Simulation summary

With PBEsol, we obtain for BaO3 (space group Aea2) a directional harmonic mean hole mass ⟨1/mh*⟩⁻¹ of 2.299 m₀, a shear modulus (VRH average) of 17.95 GPa, a Hill Young's modulus EH of 48.45 GPa, a ν_VRH of 0.350 and a speed of sound (longitudinal, polycrystalline) of 4.062 km/s. Calculations on YScIn2N4 (space group C2/m) with r2SCAN+rVV10 (remark: doubtful) yield a directional harmonic mean hole mass ⟨1/mh*⟩⁻¹ of 0.432 m₀. With optB88-vdW, we obtain for In3Al2P2As3 (space group Imm2) a directional harmonic mean hole mass ⟨1/mh*⟩⁻¹ of 0.110 m₀. Calculations on K2OsO2BrCl3 (space group Fmm2) with r2SCAN+D3(BJ)-ATM (remark: doubtful) yield a directional harmonic mean hole mass ⟨1/mh*⟩⁻¹ of 2.026 m₀. With r²SCAN, we obtain for GaBP2 (space group P3m1) a directional harmonic mean hole mass ⟨1/mh*⟩⁻¹ of 0.331 m₀. With PBEsol, we obtain for CsLi2Sb (space group Pmmn) (remark: doubtful) a directional harmonic mean hole mass ⟨1/mh*⟩⁻¹ of 0.355 m₀. With OFR2, we obtain for Al4AsSb3 (space group Pmm2) (remark: doubtful) a directional harmonic mean hole mass ⟨1/mh*⟩⁻¹ of 0.217 m₀. Calculations on SrHfV2O8 (space group C2/m) with r²SCAN yield a directional harmonic mean hole mass ⟨1/mh*⟩⁻¹ of 2.259 m₀. With BEEF-vdW, we obtain for PbSn2Se2Te (space group P3m1) (remark: doubtful: the gap is so narrow that the bands may be inverted) a directional harmonic mean hole mass ⟨1/mh*⟩⁻¹ of 0.093 m₀. With r2SCAN+rVV10, we obtain for ZnTl2Se4 (space group I-42m) a directional harmonic mean hole mass ⟨1/mh*⟩⁻¹ of 0.128 m₀. With LDA, we obtain for In4Al2As3P3 (space group P3m1) a directional harmonic mean hole mass ⟨1/mh*⟩⁻¹ of 0.132 m₀. Calculations on BePb4SSe4 (space group R3m) with PBEsol yield a directional harmonic mean hole mass ⟨1/mh*⟩⁻¹ of 0.524 m₀. Calculations on InGa4As4Sb (space group Cm) with HSE12 yield a directional harmonic mean hole mass ⟨1/mh*⟩⁻¹ of 0.124 m₀. Calculations on Li2NaNbSe4 (space group I-42m) with PBEsol yield a directional harmonic mean hole mass ⟨1/mh*⟩⁻¹ of 0.514 m₀. Calculations on BaAgBiSe3 (space group P2_1/m) with r²SCAN (remark: doubtful) yield a directional harmonic mean hole mass ⟨1/mh*⟩⁻¹ of 0.968 m₀. Calculations on Mg3SnTe4 (space group P4/mmm) with TASK yield a directional harmonic mean hole mass ⟨1/mh*⟩⁻¹ of 0.077 m₀.